Computed values

At the B3LYP-D4/C-PCM with 12 explicit outer waters level, [TeCl3(OH)(H2O)] in water (square pyramidal, singlet) shows an average tellurium–chlorine bond length of 2.542 Å, a ⟨r(Te–O_OH)⟩ of 1.941 Å, a mean bond length ⟨Te–O_w⟩ of 2.278 Å, a number of hydrogen bonds donated to outer-sphere water molecules of 3 and a n_HB accepted from outer-shell waters of 3.